First-principles data

crystal & space group & case & theory & ΔE_sub [eV] \\
\hline
orthorhombic Hf₂ZrIrAu₂Al₃ & Amm2, no. 38 & Ti_{Zr}, 1 in 4 & HSE06 & 0.68 \\
hexagonal Y₆PdIn₂ & P-62m, no. 189 & Lu_{Y} (14-fold site), 1 in 18 & PET-MAD-S 1.6 (machine-learned potential) & 0.01 \\